Simulation summary

BaSr4N2O2 (#12)
functional: MACE-MPA-0 (machine-learned potential)
formation energy from the elements: -1.36 eV/atom

TeS2 (#166), -3% biaxial strain in the (0001) plane, other dimensions held
functional: rVV10
calculated E_g (direct): 0.332 eV

Ag3BiS2Te2 (#5)
functional: PET-OMat-S (machine-learned potential)
formation energy from the elements: -0.04 eV/atom

TiCoGe (#189), +1.2% biaxial strain in the (0001) plane
functional: PBEsol
net spin moment: 0.12 μB/atom

InGa3Te3Se (#156)
functional: HSE06+D3
atomic volume: 30.8 Å³ per atom

Ni3SeO5 (#146)
functional: rVV10
formation energy from the elements: -0.67 eV/atom

K2TeBr4 (#139), on the lattice of K2TeI4
functional: LDA
calculated band gap: 1.58 eV

LaOsSi3 (#107)
functional: RPA@r2SCAN
formation energy from the elements: -0.58 eV/atom